DFT results

LAK predicts that FePO3 (R3m) (-1.5% biaxial strain in the (0001) plane) has a magnetic moment per atom of 0.00 μB/atom.
PBEsol gives orthorhombic Co3Ir (Pmm2) (+3% biaxial strain in the (001) plane, other dimensions held) a magnetic moment per atom of 1.36 μB/atom.
rev-vdW-DF2 predicts that monoclinic CoCl2 (C2/m) (on the lattice of MnCl2) has a magnetic moment per atom of 0.00 μB/atom.
PBEsol gives tetragonal FePt3 (P4/mmm) (+1.5% biaxial strain in the (001) plane, other dimensions held) a magnetic moment per atom of 0.00 μB/atom. As measured, unstrained FePt3 (disordered fcc, Fm-3m) has a saturation moment per atom of 1 μB (disordered by cold working, low temperature).
PBE+U gives monoclinic Bi2MnFeO6 (P2_1/c) a magnetic moment per atom of 0.10 μB/atom.
PBE+D3(BJ) predicts that VBrCl (Cm) (at 2 GPa) has a magnetic moment per atom of 0.00 μB/atom.
PBEsol predicts that orthorhombic Co6GeSi5 (Pmm2) has a magnetic moment per atom of 0.19 μB/atom.
PBE gives a sheet of CrSe2 (+2% uniaxial strain in its plane, at right angles to a shortest lattice vector) a magnetic moment per atom of 0.71 μB/atom.
PBE predicts that monoclinic CuF2 (remark: not the ground state) has a magnetic moment per atom of 0.33 μB/atom.
PBEsol gives hexagonal Co4GeSn (P-6m2) a magnetic moment per atom of 0.32 μB/atom.
PBEsol predicts that rhombohedral MnZnTe2 (R-3m) (+2.4% uniaxial strain along [0001]) has a magnetic moment per atom of 0.92 μB/atom.
PBE predicts that cubic Sr2FeOsO6 (Fm-3m) (+3% biaxial strain in the (111) plane, other dimensions held) (remark: doubtful) has a magnetic moment per atom of 0.64 μB/atom.